DFT results

When neutral interstitial At (Atᵢ) in trigonal RaCoO₆At (No. 149) (27-atom simulation cell) is calculated with r2SCAN meta-GGA (remark: doubtful: the moment doesn't fit the electron count, so bands are partly filled on this k-mesh), the net μ_spin per cell is 0.689 μB and the largest local spin magnetic moment μ_spin is 0.154 μB.
We ran r2SCAN meta-GGA on a neutral Na vacancy (next to 3 S and 3 Se) in Na2Nb2Se3S (P3m1) (32-atom cell) (remark: doubtful) and found that its net μ_spin per cell is 0.497 μB and its largest local spin magnetic moment μ_spin is 0.055 μB.
When Cd-site Nb (Nb_Cd) in chalcopyrite cadmium germanium diarsenide (1 of 10 replaced) is calculated with TASK, the net μ_spin per cell is 1.074 μB and the largest local spin magnetic moment μ_spin is 0.749 μB.
When Ga-site Fe (Fe_Ga) in β-gallium monosulfide (1 of 16 replaced) is calculated with rVV10, the net μ_spin per cell is 3.062 μB and the largest local spin magnetic moment μ_spin is 2.721 μB.
We ran GGA-PBEsol on Nb substituting for Sn in stannite Cu2HgSnSe4 (I-42m) (1 in 4) (remark: doubtful) and found that its net μ_spin per cell is 0.357 μB and its largest local spin magnetic moment μ_spin is 0.177 μB.
When F-site O (O_F) in rhombohedral MgVF₆ (No. 148) (1 of 24 replaced) is calculated with HISS (remark: doubtful: the cell isn't fully relaxed), the net μ_spin per cell is 3 μB and the largest local spin magnetic moment μ_spin is 0.830 μB.
When neutral interstitial Ni (Niᵢ) in 6H-perovskite Ba₃CaRu₂O₉ (30-atom simulation cell) is calculated with GGA-PBEsol (remark: not the ground state), the net μ_spin per cell is 6 μB and the largest local spin magnetic moment μ_spin is 0.959 μB.
When Te-site Co (Co_Te) in paratellurite (tellurium(IV) oxide) (1 of 8 replaced) is calculated with GGA-PBEsol, the net μ_spin per cell is 3 μB and the largest local spin magnetic moment μ_spin is 1.910 μB.
We ran DFT-LDA on Si-site Ir (Ir_Si) (site 2 of 2) in monoclinic silicon(IV) selenide (SiSe₂) (No. 14) (1 of 8 replaced) (remark: doubtful) and found that its net μ_spin per cell is 0.052 μB and its largest local spin magnetic moment μ_spin is 0.021 μB.
We ran GGA-PBEsol on Ni-site Pt (Pt_Ni) in cubic Rh₃Ni (No. 221) (1 of 8 replaced) (remark: doubtful) and found that its net μ_spin per cell is 12.42 μB.
We ran DFT-LDA on In-site Hg (Hg_In) in orthorhombic ordered In₀.₅Ga₀.₅Se (No. 51) (1 of 8 replaced) (remark: doubtful) and found that its net μ_spin per cell is 0.000 μB and its largest local spin magnetic moment μ_spin is 0.000 μB.
When O-site F (F_O) (site 3 of 3) in monoclinic La₂CrO₆ (No. 15) (1 of 24 replaced) is calculated with SOGGA, the net μ_spin per cell is 0.999 μB and the largest local spin magnetic moment μ_spin is 0.700 μB.
We ran rVV10 on Ge-site Ag (Ag_Ge) in orthorhombic copper metagermanate (No. 51) (1 of 8 replaced) (remark: not the ground state) and found that its net μ_spin per cell is 5 μB and its largest local spin magnetic moment μ_spin is 0.607 μB.
We ran GGA-PBEsol on Hf-site Cu (Cu_Hf) in tetragonal perovskite strontium hafnium oxide (1 of 6 replaced) (remark: doubtful) and found that its net μ_spin per cell is 0.104 μB and its largest local spin magnetic moment μ_spin is 0.050 μB.
When Lu-site Zr (Zr_Lu) in orthorhombic LuCuPbSe₃ (No. 63) (1 of 6 replaced) is calculated with r2SCAN+rVV10 (remark: doubtful: the moment doesn't fit the electron count, so bands are partly filled on this k-mesh), the net μ_spin per cell is 0.737 μB and the largest local spin magnetic moment μ_spin is 0.260 μB.
We ran GGA-PBEsol on Mn-site Re (Re_Mn) in tetragonal MnAu₅Al (No. 123) (1 of 4 replaced) (remark: doubtful) and found that its net μ_spin per cell is 2.638 μB.